DFT results

Q: What does HSE06-D3(BJ)//r2SCAN+rVV10 give for tetrakis(dimethylamido)hafnium adsorbed on a full inhibitor layer of aniline (bound by aniline + OH* → C6H6N* + H2O; 2.7 per nm²), less one molecule per cell, on amorphous TiO2 film surface with an areal OH density of 4.1/nm² (1.46 nm² supercell) (remark: not checked against measurements; one patch of a glass that a learned potential made)?
A: The molecular adsorption energy (negative if bound) is -2.29 eV.

Task: estimate the r2SCAN+rVV10 result for H2 adsorbed on amorphous Si3N4 with 4.3 NH2 and 4.3 NH per nm², carrying the product of N-H* + Ru(C6H6)(chd) → N-Ru(C6H6)(chd·H)* (1.16 nm² supercell) (remark: not checked against measurements; one patch of a glass that a learned potential made; the precursor's own reaction is doubtful; the slab has a lower form).
Answer: molecular adsorption energy (negative if bound) -0.12 eV

Task: estimate the optB88-vdW//r2SCAN+rVV10 result for HfCl4 adsorbed on a full inhibitor layer of acetylacetone (enol) (bound by Hacac → C5H7O2* + H*; 2.6 per nm²) on clean C54-TiSi2(001) (1.57 nm² supercell) (remark: not checked against measurements; the slab has a lower form).
Answer: molecular adsorption energy (negative if bound) -0.54 eV

Q: What does ωB97M-V//r2SCAN+rVV10 give for (cyclopentadienyl)tris(dimethylamido)hafnium adsorbed on amorphous SiO2 with 4.1 Si-CH3 per nm² (1.45 nm² cell) (remark: not checked against measurements; one patch of a glass that a learned potential made; the slab may have a lower form)?
A: The molecular adsorption energy (negative if bound) is -0.85 eV.